| compound | symmetry | case | theory | remark | cleavage energy E_cl [J m-2] |
|---|---|---|---|---|---|
| monoclinic MnPtS4 | P2/m | 2D sheet, 2 layers | rev-vdW-DF2 | - | 0.39 |
| orthorhombic diindium pentatelluride | Cmc21 | 2D sheet, 2 layers | PET-MAD-S 1.6+D3(BJ) (machine-learned potential) | - | 0.32 |
| ε-indium(II) selenide | - | 2D sheet, 2 layers | PET-MAD-S 1.6+D3(BJ) (machine-learned potential) | - | 0.30 |
| α-vanadia | - | 2D sheet, 1 layer | r²SCAN+rVV10 | - | 0.47 |
| trigonal MoSSe | P3m1 | 2D sheet, 3 layers | PET-OMat-S+D3(BJ) (machine-learned potential) | - | 0.58 |
| orthorhombic germanium monoselenide | - | 2D sheet, 1 layer | rev-vdW-DF2 | - | 0.48 |
| hexagonal In2SbCl | P-6m2 | 2D sheet, 1 layer | rev-vdW-DF2 | - | 0.14 |
| orthorhombic antimony(III) selenide | Pnma | 2D sheet, 1 layer | PBE+D3(BJ) | - | 0.55 |
| monoclinic thorium tritelluride | P21/m | 2D sheet, 2 layers | rVV10 | - | 0.36 |
| rhombohedral WSTe | R3m | 2D sheet, 1 layer | PET-OMat-S+D3(BJ) (machine-learned potential) | - | 0.61 |
| FeSe | P4/nmm | sheet, 2 layers | rev-vdW-DF2 | doubtful | 0.39 |
| monoclinic HgPBr | Cm | 2D sheet, 5 layers | PBE+D3(BJ) | - | 0.45 |
| 3R-tungsten disulphide | R3m | 2D sheet, 3 layers | PBE+D3(BJ) | - | 0.59 |
| 1T-hafnium disulphide | P-3m1 | 2D sheet, 1 layer | LDA | - | 0.30 |
| rhombohedral Bi2Se3 | R-3m | sheet, 3 layers | LDA | - | 0.29 |
| orthorhombic InGaSe2 | Pmn21 | 2D sheet, 1 layer | PBE+D3(BJ) | - | 0.30 |
| monoclinic VSnSe4 | P2/m | 2D sheet, 2 layers | PBE+D3(BJ) | - | 0.48 |
| monoclinic BiSbSTe2 | C2/m | 2D sheet, 2 layers | MACE-MPA-0+D3(BJ) (machine-learned potential) | - | 0.40 |
| rhombohedral WSSe | R3m | 2D sheet, 3 layers | PBE+D3(BJ) | - | 0.65 |
| trigonal magnesium tetrahydroaluminate | P-3m1 | 2D sheet, 2 layers | PBE+D3(BJ) | - | 0.38 |
| InGaSeTe | R3m | sheet, 4 layers | PET-OMat-S+D3(BJ) (machine-learned potential) | - | 0.31 |
| rhombohedral Sb2Se2Te | R3m | 2D sheet, 3 layers | SevenNet-0+D3(BJ) (machine-learned potential) | - | 0.42 |
| rhombohedral graphite (C) | R-3m | sheet, 3 layers | vdW-DF-C09 | - | 0.97 |
| r-boron nitride | - | 2D sheet, 2 layers | LDA | - | 0.16 |
| β-gallium(II) selenide | - | 2D sheet, 3 layers | PBE+D3(BJ) | - | 0.30 |
| orthorhombic AuHO2 | Pmn21 | 2D sheet, 5 layers | rVV10 | - | 0.47 |
| monoclinic GaTe | C2/m | sheet, 1 layer | r²SCAN+D3(BJ) | doubtful: it includes the strain energy of another functional's geometry | 0.35 |
| orthorhombic TaRhTe4 | Pmn21 | 2D sheet, 1 layer | PBE+D3(BJ) | - | 0.61 |
| monoclinic ZrSSe | C2/m | 2D sheet, 1 layer | PBE+D3(BJ) | - | 0.42 |
| hexagonal boron monophosphide | P63/mmc | 2D sheet, 2 layers | r²SCAN+rVV10 | - | 0.33 |
| orthorhombic thallous iodide | Cmcm | 2D sheet, 2 layers | LDA | - | 0.39 |
| Sb2STe2 | R3m | sheet, 3 layers | SevenNet-0+D3(BJ) (machine-learned potential) | - | 0.44 |